Relaxed structures from a DFT study of an extra F atom in amorphous Ru80P20

They can include metastable forms, forms that only their symmetry keeps from distorting, and reference structures, such as a clean host or a free molecule. Many lattices were held, and may come from another functional. Learned potentials proposed many of the starting structures, and made any amorphous part.

A cell of the glass with one added F atom (1 F, 20 P and 80 Ru atoms), relaxed in r2SCAN:
101
Lattice="11.1225 -0.0369 0.0317 -0.0376 11.103 0.1489 0.0328 0.1496 10.9255" pbc="T T T"
Ru 3.558 0.809 0.335
P 10.02 0.003 0.352
Ru 6.616 6.839 0.444
Ru 9.39 6.943 0.481
P 0.842 1.971 0.614
Ru 8.161 4.609 0.624
Ru 3.55 6.208 0.63
Ru 0.771 6.141 0.75
P 3.381 9.738 0.685
Ru 2.154 3.876 0.897
Ru 5.458 4.564 0.857
F 3.933 2.782 1.191
Ru 10.604 3.763 1.312
Ru 1.118 10.883 1.285
Ru 6.3 0.551 1.415
Ru 8.801 1.902 1.397
Ru 7.958 9.112 1.415
P 6.714 2.776 1.624
Ru 11.084 8.437 1.649
Ru 5.195 9.03 1.84
Ru 2.594 7.88 2.197
P 7.781 6.942 2.376
P 3.563 5.046 2.67
Ru 10.11 5.981 2.749
Ru 5.372 6.59 2.845
Ru 9.904 10.778 2.798
Ru 1.709 1.728 2.95
Ru 4.356 1.81 2.964
Ru 3.103 10.464 2.962
Ru 8.606 3.901 3.052
Ru 1.168 4.777 3.141
P 7.614 10.559 3.152
Ru 10.344 2.116 3.429
P 0.875 9.798 3.402
Ru 5.939 3.897 3.467
Ru 9.335 8.37 3.682
Ru 7.614 1.581 3.854
Ru 0.839 7.562 4.011
Ru 6.778 8.604 4.026
Ru 5.367 10.916 4.048
Ru 4.277 8.568 4.212
Ru 7.877 5.977 4.453
Ru 3.123 6.402 4.491
Ru 3.375 3.677 4.6
Ru 0.257 0.221 4.881
Ru 3.112 0.918 4.995
Ru 10.174 4.363 5.064
P 10.033 6.707 5.085
Ru 5.41 2.056 5.342
Ru 8.717 10.451 5.305
P 1.503 4.888 5.419
Ru 1.063 2.543 5.494
Ru 2.108 9.46 5.46
P 5.416 4.593 5.645
Ru 7.651 3.589 5.655
Ru 5.546 6.849 5.712
Ru 9.533 1.856 5.843
Ru 10.747 8.942 5.994
P 7.133 0.675 6.081
Ru 5.973 9.648 6.266
Ru 8.147 8.018 6.401
Ru 1.534 7.029 6.486
P 3.815 10.566 6.842
Ru 3.359 2.564 7.045
Ru 3.559 5.209 6.95
Ru 7.496 5.629 7.13
Ru 1.603 0.579 7.217
Ru 3.758 8.312 7.226
Ru 10.079 6.19 7.261
Ru 5.704 3.493 7.644
Ru 9.412 3.761 7.617
Ru 0.891 4.459 7.597
P 0.074 2.229 7.691
Ru 5.388 0.852 7.812
Ru 9.996 11.129 7.881
Ru 7.876 1.696 8
P 9.738 8.798 7.967
Ru 1.369 9.088 8.013
Ru 6.223 7.719 8.082
Ru 7.519 10.086 8.278
P 4.604 6.33 8.707
Ru 2.375 6.756 9.025
Ru 8.477 7.016 9.073
Ru 3.22 10.528 9.104
P 4.066 1.982 9.278
Ru 1.793 2.42 9.397
Ru 10.999 7.424 9.37
Ru 6.541 5.154 9.468
P 8.261 3.499 9.626
Ru 3.904 4.36 9.614
Ru 0.663 10.952 9.668
P 1.443 4.818 9.829
Ru 10.221 5.027 9.824
Ru 10.181 2.091 9.871
Ru 6.178 2.487 10.137
Ru 4.408 8.27 10.066
P 6.979 8.939 10.203
Ru 9.527 9.407 10.182
Ru 7.985 0.483 10.27
Ru 5.564 10.693 10.281
Ru 1.762 8.77 10.586

A cell of the glass with one added F atom (1 F, 20 P and 80 Ru atoms), relaxed in r2SCAN:
101
Lattice="11.1225 -0.0369 0.0317 -0.0376 11.103 0.1489 0.0328 0.1496 10.9255" pbc="T T T"
Ru 3.48 1.04 0.416
F 3.882 6.093 0.423
Ru 0.878 6.197 0.393
Ru 9.495 6.807 0.379
P 9.982 11.068 0.444
P 0.757 1.929 0.538
Ru 8.153 4.622 0.547
Ru 6.715 6.854 0.5
P 3.422 9.836 0.644
Ru 2.245 3.596 0.84
Ru 5.402 4.484 0.84
Ru 10.575 3.732 1.192
Ru 1.129 10.85 1.195
Ru 6.211 0.663 1.435
Ru 8.714 1.971 1.365
Ru 8.181 9.015 1.495
Ru 10.844 8.505 1.575
P 6.635 2.852 1.656
Ru 5.394 9.045 1.864
Ru 3.15 7.744 2.111
P 7.938 6.854 2.41
Ru 3.638 4.84 2.519
P 1.617 6.032 2.499
Ru 10.368 6.021 2.699
Ru 9.93 10.781 2.735
Ru 4.248 2.064 2.765
Ru 1.694 1.525 2.94
Ru 3.241 10.488 2.854
Ru 8.634 4.003 2.999
P 7.606 10.635 3.029
Ru 5.486 6.679 3.063
Ru 1.062 3.974 3.301
Ru 10.28 2.124 3.388
P 0.993 10.039 3.354
Ru 5.959 4.013 3.52
Ru 9.447 8.368 3.748
Ru 7.608 1.66 3.796
Ru 1.039 7.815 3.84
Ru 5.403 11.047 4.041
Ru 6.893 8.735 4.088
Ru 4.392 8.675 4.229
Ru 8.026 6.085 4.543
Ru 3.219 6.451 4.519
Ru 3.444 3.722 4.697
Ru 0.199 0.24 4.886
Ru 3.204 1.003 4.948
P 10.398 6.735 5.008
Ru 10.172 4.379 5.075
Ru 5.475 2.075 5.331
Ru 8.726 10.485 5.256
P 1.555 4.889 5.414
Ru 2.139 9.562 5.441
Ru 1.114 2.548 5.517
Ru 7.674 3.701 5.537
P 5.467 4.679 5.692
Ru 9.485 1.882 5.827
Ru 5.545 6.931 5.78
Ru 10.768 8.989 5.993
P 7.213 0.754 6.093
Ru 5.995 9.71 6.292
Ru 1.507 7.043 6.393
Ru 8.087 8.073 6.442
P 3.806 10.611 6.815
Ru 3.555 5.201 6.97
Ru 3.409 2.542 7.057
Ru 7.409 5.668 7.146
Ru 9.994 6.208 7.147
Ru 1.621 0.536 7.162
Ru 3.753 8.345 7.176
P 0.046 2.217 7.641
Ru 5.812 3.426 7.605
Ru 9.391 3.777 7.577
Ru 0.875 4.482 7.581
Ru 5.429 0.796 7.8
Ru 9.969 11.116 7.796
P 9.685 8.807 7.919
Ru 1.404 9.05 7.978
Ru 7.878 1.669 8.113
Ru 6.165 7.777 8.189
Ru 7.487 10.101 8.339
P 4.561 6.336 8.709
Ru 2.327 6.71 8.908
Ru 8.434 6.988 9.051
Ru 3.206 10.488 9.107
P 3.993 1.824 9.228
Ru 10.979 7.413 9.242
Ru 1.734 2.359 9.327
Ru 3.922 4.175 9.487
Ru 6.453 5.149 9.484
P 8.185 3.496 9.587
Ru 0.617 10.898 9.58
Ru 10.23 4.996 9.75
Ru 10.109 2.055 9.815
P 1.542 4.698 9.804
Ru 6.061 2.407 10.093
Ru 9.505 9.342 10.147
P 7.021 8.995 10.325
Ru 7.933 0.408 10.364
Ru 4.344 8.128 10.364
Ru 5.477 10.665 10.373
Ru 1.75 8.775 10.561

A cell of the glass after its guest was taken out (20 P and 80 Ru atoms), relaxed in r2SCAN:
100
Lattice="11.1225 -0.0369 0.0317 -0.0376 11.103 0.1489 0.0328 0.1496 10.9255" pbc="T T T"
P 10.024 -0.03 0.301
Ru 3.469 1.065 0.404
Ru 0.879 6.198 0.387
Ru 9.48 6.809 0.374
P 0.788 1.94 0.545
Ru 6.663 6.845 0.454
Ru 8.14 4.617 0.555
P 3.395 9.856 0.656
Ru 2.247 3.647 0.825
Ru 5.363 4.491 0.823
Ru 10.578 3.727 1.191
Ru 1.126 10.858 1.207
Ru 6.171 0.701 1.449
Ru 8.716 1.966 1.369
Ru 8.192 8.971 1.497
P 6.637 2.887 1.649
Ru 10.85 8.493 1.581
Ru 5.396 9.051 1.806
Ru 3.182 7.667 2.041
P 7.898 6.812 2.378
Ru 3.639 4.888 2.496
P 1.62 6.031 2.471
Ru 10.373 6.018 2.694
Ru 9.92 10.77 2.735
Ru 4.226 2.08 2.777
Ru 3.254 10.521 2.845
Ru 1.679 1.53 2.957
Ru 8.646 3.996 3.005
Ru 5.488 6.672 2.99
P 7.588 10.637 2.988
Ru 1.068 3.986 3.307
Ru 10.279 2.119 3.4
P 1.008 10.016 3.354
Ru 5.956 4.017 3.512
Ru 7.609 1.653 3.794
Ru 1.059 7.793 3.837
Ru 9.451 8.358 3.756
Ru 5.413 11.061 4.048
Ru 6.892 8.718 4.06
Ru 4.396 8.674 4.161
Ru 8.047 6.082 4.524
Ru 3.249 6.461 4.537
Ru 3.47 3.762 4.718
Ru 0.214 0.225 4.878
Ru 3.197 1.001 4.955
P 10.412 6.727 5.001
Ru 10.18 4.37 5.085
Ru 8.734 10.478 5.238
Ru 5.469 2.08 5.316
P 1.591 4.89 5.44
Ru 2.162 9.542 5.442
Ru 1.117 2.545 5.505
Ru 7.683 3.695 5.524
P 5.468 4.703 5.713
Ru 5.554 6.971 5.745
Ru 9.489 1.873 5.839
Ru 10.777 8.979 5.992
P 7.218 0.75 6.076
Ru 6.002 9.705 6.282
Ru 1.532 7.042 6.41
Ru 8.094 8.073 6.41
P 3.808 10.583 6.81
Ru 3.412 2.558 7.046
Ru 3.588 5.263 7.028
Ru 7.401 5.663 7.126
Ru 9.988 6.204 7.137
Ru 1.613 0.547 7.163
Ru 3.757 8.318 7.241
P 0.031 2.212 7.631
Ru 5.826 3.43 7.601
Ru 9.362 3.772 7.591
Ru 0.858 4.463 7.573
Ru 5.429 0.799 7.771
Ru 9.968 11.095 7.813
P 9.68 8.801 7.915
Ru 1.4 9.063 7.981
Ru 7.879 1.625 8.12
Ru 6.127 7.733 8.135
Ru 7.457 10.022 8.375
P 4.576 6.33 8.98
Ru 2.333 6.7 8.969
Ru 8.422 7.018 9.031
Ru 3.195 10.53 9.101
P 3.997 1.825 9.201
Ru 10.976 7.408 9.23
Ru 1.74 2.371 9.322
Ru 6.504 5.124 9.458
P 8.205 3.42 9.639
Ru 3.926 4.189 9.562
Ru 0.622 10.904 9.592
Ru 10.123 2.043 9.824
P 1.502 4.7 9.792
Ru 10.205 4.997 9.75
Ru 6.058 2.408 10.107
Ru 9.526 9.352 10.153
Ru 4.337 8.187 10.318
Ru 7.923 0.393 10.38
P 6.98 9.036 10.383
Ru 5.449 10.721 10.381
Ru 1.759 8.781 10.552

A cell of the glass with one added F atom (1 F, 20 P and 80 Ru atoms), relaxed in r2SCAN:
101
Lattice="10.9664 0.1752 0.0706 0.176 11.0493 0.0151 0.0717 0.0145 11.1992" pbc="T T T"
Ru 10.628 6.403 0.111
Ru 6.479 8.283 0.078
Ru 7.775 5.49 0.233
Ru 8.013 10.358 0.339
Ru 5.104 5.839 0.378
Ru 10.096 1.418 0.741
P 2.141 7.664 0.737
Ru 5.399 10.558 1.018
P 3.207 0.638 1.496
Ru 3.075 3.333 1.522
Ru 6.853 3.259 1.497
Ru 8.745 7.548 1.723
Ru 4.124 8.303 1.659
Ru 9.397 3.9 1.866
Ru 0.859 5.03 1.996
P 6.303 6.905 1.998
Ru 0.382 7.788 2.135
F 11.133 11.145 2.248
Ru 0.833 2.496 2.263
Ru 3.223 5.87 2.302
Ru 7.579 0.865 2.389
Ru 9.458 9.837 2.413
Ru 2.068 9.873 2.373
Ru 5.089 1.705 2.623
Ru 6.955 9.221 2.581
Ru 5.049 4.333 2.83
P 9.817 5.95 3.002
Ru 7.547 5.407 3.161
P 9.171 2.194 3.335
Ru 2.582 1.215 3.621
Ru 4.538 10.094 3.571
Ru 2.548 7.858 3.74
Ru 5.068 7.032 3.988
Ru 6.892 2.938 4.146
Ru 2.818 3.834 4.088
P 6.253 0.285 4.175
Ru 10.855 3.978 4.241
Ru 10.966 1.246 4.433
Ru 8.864 8.257 4.382
Ru 0.299 9.217 4.424
Ru 0.415 6.512 4.459
P 2.426 10.251 4.665
Ru 8.909 10.861 4.708
P 7.12 6.868 4.99
Ru 4.559 1.997 5.15
Ru 5.048 4.461 5.353
Ru 6.433 9.308 5.386
Ru 9.066 2.8 5.617
Ru 3.084 6.204 5.578
P 1.33 4.718 5.722
Ru 3.854 8.823 5.863
Ru 7.649 4.859 6.014
Ru 6.947 1.052 6.337
P 10.057 7.124 6.291
Ru 0.696 2.394 6.361
Ru 1.174 10.663 6.51
Ru 5.444 6.608 6.742
Ru 1.238 8.079 6.653
Ru 9.779 9.45 6.667
Ru 3.09 3.621 6.752
Ru 10.238 4.834 6.8
Ru 4.579 0.082 6.939
Ru 9.641 0.941 7.071
P 2.698 1.373 7.081
Ru 7.919 7.459 7.09
P 7.623 10.06 7.212
Ru 5.258 2.54 7.744
P 6.303 4.628 7.771
P 3.402 7.328 7.824
Ru 1.745 5.69 7.938
Ru 5.682 8.91 8.008
Ru 7.902 2.594 8.078
Ru 2.836 9.559 8.315
Ru 10.281 7.147 8.603
Ru 0.955 0.946 8.71
Ru 10.376 3.05 8.696
Ru 4.193 5.173 8.666
Ru 11.084 9.811 8.739
Ru 8.438 5.073 8.764
Ru 6.38 0.412 8.958
Ru 3.614 0.938 9.181
Ru 2.22 3.312 9.2
Ru 6.429 6.647 9.239
Ru 8.368 9.243 9.218
P 11.076 5.101 9.355
Ru 9.103 0.735 9.553
Ru 1.504 7.799 9.795
Ru 4.147 7.719 10.032
P 5.043 9.919 10.004
Ru 6.274 3.987 10.058
P 8.693 7.291 10.344
P 3.978 3.839 10.565
Ru 8.73 3.216 10.661
P 0.682 10.726 10.682
Ru 2.38 5.46 11.037
Ru 2.947 9.944 11.026
Ru 1.87 1.538 11.132
P 7.276 1.484 11.067
Ru 5.015 1.917 11.132
Ru 0.3 3.547 11.144
Ru 10.291 9.022 11.184

A cell of the glass with one added F atom (1 F, 20 P and 80 Ru atoms), relaxed in r2SCAN:
101
Lattice="10.9664 0.1752 0.0706 0.176 11.0493 0.0151 0.0717 0.0145 11.1992" pbc="T T T"
Ru 7.869 5.47 0.185
Ru 10.641 6.364 0.154
F 0.87 10.152 0.177
Ru 7.996 10.361 0.325
Ru 5.2 5.836 0.377
P 2.305 7.734 0.83
Ru 5.419 10.593 1.19
Ru 9.794 1.149 1.481
Ru 6.91 3.277 1.507
Ru 3.055 3.41 1.477
P 3.171 0.613 1.638
Ru 8.654 7.647 1.659
Ru 9.521 4.007 1.815
Ru 4.446 8.294 1.811
Ru 0.973 4.955 2.025
P 6.349 6.972 1.97
Ru 0.788 2.343 2.137
Ru 0.374 7.818 2.115
Ru 3.26 5.935 2.264
Ru 1.101 10.562 2.261
Ru 7.357 0.842 2.397
Ru 9.588 9.911 2.353
Ru 4.932 1.796 2.647
Ru 5.084 4.38 2.809
Ru 6.952 9.311 2.771
P 9.861 6.072 2.885
Ru 7.598 5.462 3.113
P 8.983 2.422 3.344
Ru 2.458 1.213 3.726
Ru 2.532 7.956 3.72
Ru 4.566 10.264 3.763
Ru 4.978 6.888 4.03
Ru 2.859 3.846 4.06
Ru 10.687 1.094 4.241
Ru 6.864 2.956 4.155
Ru 10.966 3.838 4.179
P 6.24 0.38 4.304
Ru 0.449 6.45 4.427
Ru 8.875 7.892 4.408
Ru 11.127 9.4 4.44
P 2.306 10.127 4.411
Ru 8.585 10.457 4.63
P 7.024 6.738 5.025
Ru 4.517 1.934 5.175
Ru 5.022 4.468 5.406
Ru 6.352 9.005 5.42
Ru 2.997 6.234 5.537
Ru 9.094 2.791 5.674
P 1.36 4.645 5.708
Ru 3.691 8.862 5.942
Ru 7.667 4.833 6.077
Ru 0.678 2.257 6.271
P 10.072 7.037 6.275
Ru 7.06 1.093 6.356
Ru 1.292 10.58 6.4
Ru 3.068 3.532 6.741
Ru 1.228 7.997 6.656
Ru 9.785 9.337 6.719
P 2.799 1.215 6.839
Ru 10.291 4.798 6.769
Ru 5.367 6.711 6.751
Ru 4.902 11.009 6.916
Ru 9.66 0.844 6.994
Ru 7.91 7.389 7.142
P 7.592 10.005 7.081
Ru 5.332 2.481 7.698
P 6.261 4.58 7.743
P 3.344 7.298 7.874
Ru 1.716 5.622 7.98
Ru 7.975 2.567 8.126
Ru 5.824 8.88 8.228
Ru 2.861 9.559 8.378
Ru 1.181 0.854 8.636
Ru 10.488 2.951 8.64
Ru 4.184 5.153 8.637
Ru 10.256 7.194 8.612
Ru 8.507 5.001 8.789
Ru 11.145 9.815 8.757
Ru 6.447 0.42 8.991
Ru 3.727 0.938 9.077
Ru 8.41 9.296 9.134
Ru 2.368 3.295 9.191
Ru 6.416 6.488 9.186
P 10.911 5.099 9.294
Ru 9.206 0.661 9.523
Ru 1.514 7.773 9.831
Ru 6.364 3.938 10.06
Ru 4.11 7.615 10.063
P 5.085 9.977 10.13
P 8.706 7.401 10.402
P 4.097 3.851 10.584
P 10.902 1.66 10.694
Ru 8.828 3.169 10.677
Ru 2.539 5.546 10.956
Ru 2.198 1.522 11.053
P 7.328 1.49 11.056
Ru 5.051 1.86 11.063
Ru 0.527 3.658 11.052
Ru 6.559 8.317 11.063
Ru 10.297 8.97 11.091
Ru 3.081 9.921 11.2

A cell of the glass with one added F atom (1 F, 20 P and 80 Ru atoms), relaxed in r2SCAN:
101
Lattice="11.131 -0.2827 -0.0739 -0.2838 11.0892 -0.14 -0.073 -0.1386 11.0361" pbc="T T T"
Ru 5.294 10.605 -0.117
Ru 1.46 11.038 -0.074
Ru 10.372 0.539 0.136
Ru 10.76 5.644 0.143
Ru 2.206 8.511 0.137
Ru 1.983 4.609 0.257
F 2.786 6.497 0.415
Ru 6.89 6.49 0.381
Ru 10.73 8.756 0.449
Ru 4.815 7.932 0.786
Ru 7.755 0.649 0.961
Ru 9.347 2.76 1.13
Ru 5.228 4.632 1.065
Ru 7.166 9.072 1.182
P 3.819 9.894 1.495
Ru 3.69 1.058 1.686
Ru 0.787 2.815 1.664
Ru 7.681 4.585 1.807
Ru 9.025 6.839 1.785
P 0.666 0.548 2.135
Ru 6.078 2.425 2.222
P 1.115 5.215 2.243
Ru 1.713 9.76 2.281
Ru 9.351 10.541 2.293
Ru 0.502 7.479 2.383
P 4.425 6.32 2.482
Ru 3.361 3.717 2.681
Ru 5.816 -0.122 2.795
Ru 10.114 4.479 2.901
Ru 6.543 7.181 2.864
P 9.895 8.481 3.102
P 8.062 0.975 3.214
Ru 3.86 8.533 3.372
Ru 10.345 1.835 3.609
Ru 5.886 4.606 3.644
Ru 2.083 1.656 3.727
Ru 2.472 6.202 3.801
Ru 7.408 9.495 3.76
Ru 8.013 3.104 4.003
Ru 4.555 1.795 4.106
Ru 1.149 3.87 4.243
Ru 8.445 5.857 4.238
Ru 0.213 10.677 4.224
Ru 3.106 10.677 4.47
Ru 1.519 8.511 4.617
P 3.759 4.44 4.818
Ru -0.129 6.51 4.76
Ru 4.814 6.681 4.97
Ru 6.846 0.588 5.149
P 7.146 7.725 5.142
Ru 9.414 -0.073 5.309
Ru 9.625 8.401 5.332
Ru 5.23 9.493 5.398
Ru 10.141 3.97 5.553
Ru 0.391 1.822 5.936
Ru 5.659 3.152 5.944
P 2.859 7.328 6.087
Ru 2.936 2.864 6.198
P 7.861 3.762 6.209
Ru 6.706 5.75 6.329
Ru 1.626 5.346 6.361
P 2.256 0.54 6.487
Ru 4.648 0.749 6.623
Ru 9.357 6.255 6.738
Ru 0.059 10.323 6.768
Ru 0.501 7.731 6.947
Ru 2.864 9.54 6.916
P 7.644 10.584 6.859
Ru 4.156 5.08 7.186
Ru 7.636 8.313 7.319
Ru 4.903 7.635 7.412
Ru 7.075 1.732 7.53
Ru 9.684 0.933 7.711
P 0.107 3.272 7.694
Ru 9.086 3.569 8.105
Ru 5.705 10.236 8.131
Ru 4.684 2.742 8.327
Ru 2.452 6.803 8.428
Ru -0.038 5.674 8.481
P 6.499 5.884 8.542
Ru 1.263 1.218 8.615
Ru 2.097 4.012 8.561
Ru 10.014 8.341 8.649
Ru 1.414 9.427 8.918
P 10.462 10.552 9.01
Ru 3.701 0.248 9.168
Ru 8.575 6.226 9.401
Ru 3.923 8.813 9.43
Ru 8.102 10.215 9.392
P 6.293 1.031 9.549
Ru 6.433 8.14 9.582
Ru 4.663 6.12 9.732
Ru 8.411 1.765 9.876
P 0.497 7.38 9.879
Ru 6.725 4.071 9.997
P 3.916 4.005 10.119
Ru -0.061 3.214 10.189
P 8.977 4.141 10.443
Ru 2.415 2.138 10.638
P 8.578 8.209 10.634
Ru 4.97 2.097 10.949

A cell of the glass after its guest was taken out (20 P and 80 Ru atoms), relaxed in r2SCAN:
100
Lattice="11.131 -0.2827 -0.0739 -0.2838 11.0892 -0.14 -0.073 -0.1386 11.0361" pbc="T T T"
Ru 5.335 10.553 -0.167
Ru 1.584 11.011 -0.061
Ru 5.037 2.211 -0.036
Ru 10.492 0.552 0.131
Ru 10.707 5.697 0.116
Ru 2.183 8.249 0.159
Ru 6.918 6.469 0.365
Ru 10.763 8.819 0.392
Ru 4.767 7.826 0.789
Ru 7.775 0.601 0.961
Ru 5.261 4.617 1.095
Ru 9.289 2.717 1.187
Ru 7.122 9.056 1.16
P 3.809 9.831 1.378
Ru 3.649 1.014 1.712
Ru 0.665 2.882 1.763
Ru 9.029 6.904 1.797
Ru 7.711 4.628 1.885
P 1.296 5.2 1.952
P 0.804 0.554 2.094
Ru 6.154 2.415 2.25
Ru 1.753 9.679 2.271
Ru 9.441 10.625 2.322
Ru 3.181 3.791 2.427
P 4.321 6.299 2.419
Ru 0.486 7.399 2.366
Ru 5.8 -0.158 2.738
Ru 10.245 4.644 2.682
Ru 6.489 7.147 2.842
P 9.953 8.545 3.099
P 8.068 0.982 3.192
Ru 3.908 8.543 3.366
Ru 2.111 1.695 3.724
Ru 10.331 1.948 3.724
Ru 5.906 4.606 3.691
Ru 7.448 9.472 3.717
Ru 2.433 6.179 3.787
Ru 4.576 1.845 4.084
Ru 8.061 3.12 4.059
Ru 8.451 5.849 4.213
Ru 0.312 10.761 4.232
Ru 1.133 3.884 4.294
Ru 3.13 10.66 4.43
P 3.748 4.381 4.648
Ru 1.477 8.508 4.59
Ru -0.119 6.427 4.792
Ru 4.779 6.668 4.941
Ru 6.862 0.589 5.098
P 7.186 7.701 5.089
Ru 9.446 -0.1 5.284
Ru 9.672 8.377 5.334
Ru 5.261 9.44 5.421
Ru 10.233 3.88 5.718
Ru 0.52 1.825 5.977
Ru 5.721 3.144 5.958
P 2.824 7.321 6.039
Ru 3 2.89 6.141
P 7.91 3.855 6.231
Ru 6.668 5.785 6.322
Ru 1.668 5.352 6.404
Ru 4.673 0.758 6.587
Ru 9.32 6.231 6.741
Ru 0.092 10.345 6.789
P 7.588 10.583 6.782
P 2.348 0.633 6.901
Ru 2.82 9.554 6.898
Ru 0.551 7.73 6.959
Ru 4.167 5.044 7.19
Ru 7.565 8.338 7.277
Ru 4.797 7.61 7.414
Ru 7.09 1.68 7.535
Ru 9.671 0.942 7.658
P 0.032 3.219 7.806
Ru 9.021 3.551 8.18
Ru 5.667 10.23 8.156
Ru 4.728 2.715 8.329
Ru 2.092 3.905 8.535
Ru -0.061 5.629 8.466
P 6.447 5.838 8.541
Ru 2.401 6.687 8.627
Ru 9.949 8.322 8.586
Ru 1.14 1.226 8.819
Ru 1.358 9.4 8.955
P 10.313 10.517 8.962
Ru 3.63 0.28 9.168
Ru 8.553 6.201 9.365
Ru 3.833 8.822 9.424
Ru 8.041 10.188 9.441
Ru 6.372 8.068 9.532
P 6.298 1.044 9.571
Ru 4.589 6.066 9.803
P 0.436 7.384 9.838
Ru 8.444 1.74 9.9
Ru 6.7 4.049 9.986
P 3.896 3.878 10.138
Ru -0.05 3.386 10.287
P 8.92 4.145 10.54
P 8.568 8.163 10.635
Ru 2.296 2.294 10.868
Ru 2.194 5.207 10.938

A cell of the glass after its guest was taken out (20 P and 80 Ru atoms), relaxed in r2SCAN:
100
Lattice="11.131 -0.2827 -0.0739 -0.2838 11.0892 -0.14 -0.073 -0.1386 11.0361" pbc="T T T"
Ru 5.38 10.511 -0.169
Ru 1.611 11.002 -0.067
Ru 5.061 2.266 -0.019
Ru 10.536 0.579 0.109
Ru 2.19 5.021 0.228
Ru 10.732 5.728 0.17
Ru 2.26 7.991 0.259
Ru 10.836 8.781 0.339
Ru 7.027 6.532 0.375
Ru 4.932 7.86 0.828
Ru 7.741 0.706 0.989
Ru 5.145 4.879 1.095
Ru 9.354 2.749 1.16
Ru 7.24 9.136 1.161
P 3.797 9.856 1.296
Ru 3.615 1.018 1.716
Ru 0.809 2.913 1.682
P 3.377 6.422 1.657
Ru 7.682 4.621 1.848
Ru 9.036 6.898 1.858
P 0.775 0.539 2.092
P 1.05 5.203 2.19
Ru 5.992 2.535 2.266
Ru 1.785 9.681 2.26
Ru 9.431 10.613 2.284
Ru 0.498 7.491 2.415
Ru 5.773 -0.132 2.723
Ru 3.498 3.69 2.708
Ru 6.447 7.155 2.832
Ru 10.115 4.465 2.9
P 8.094 0.967 3.201
P 9.935 8.562 3.157
Ru 3.984 8.492 3.328
Ru 10.395 1.889 3.644
Ru 2.073 1.602 3.715
Ru 5.946 4.71 3.692
Ru 2.45 6.186 3.749
Ru 7.445 9.465 3.706
Ru 7.976 3.095 4.004
Ru 4.543 1.755 4.133
Ru 1.214 3.841 4.25
Ru 0.281 10.642 4.239
Ru 8.447 5.833 4.261
Ru 3.236 10.58 4.426
Ru 1.622 8.509 4.633
P 3.839 4.496 4.797
Ru -0.089 6.485 4.788
Ru 4.776 6.699 4.931
Ru 6.873 0.582 5.087
P 7.18 7.689 5.083
Ru 9.468 -0.095 5.285
Ru 9.637 8.384 5.377
Ru 5.339 9.414 5.439
Ru 10.186 3.906 5.577
Ru 5.702 3.132 5.921
Ru 0.479 1.799 5.976
Ru 2.974 2.894 6.155
P 7.881 3.825 6.19
P 2.828 7.275 6.174
Ru 6.679 5.773 6.336
Ru 1.632 5.305 6.398
Ru 4.675 0.741 6.596
Ru 9.339 6.233 6.749
Ru 0.1 10.332 6.8
P 7.595 10.578 6.767
P 2.34 0.656 6.901
Ru 2.851 9.594 6.922
Ru 0.538 7.71 6.954
Ru 4.171 5.05 7.216
Ru 7.56 8.341 7.277
Ru 4.852 7.663 7.383
Ru 7.078 1.671 7.526
Ru 9.659 0.938 7.655
P 0.041 3.239 7.742
Ru 9.026 3.568 8.117
Ru 5.656 10.232 8.14
Ru 4.752 2.721 8.323
Ru -0.063 5.627 8.496
Ru 2.095 3.916 8.551
P 6.405 5.863 8.562
Ru 2.406 6.67 8.565
Ru 9.965 8.315 8.582
Ru 1.135 1.231 8.807
Ru 1.359 9.4 8.971
P 10.306 10.516 8.966
Ru 3.64 0.317 9.172
Ru 8.56 6.197 9.353
Ru 3.827 8.835 9.387
Ru 8.034 10.201 9.438
Ru 6.373 8.077 9.532
P 6.294 1.055 9.583
Ru 4.55 6.116 9.84
P 0.496 7.373 9.834
Ru 8.449 1.777 9.882
Ru 6.71 4.106 10.029
P 3.941 3.912 10.099
Ru -0.094 3.341 10.218
P 8.954 4.171 10.511
P 8.615 8.181 10.614
Ru 2.363 2.236 10.782
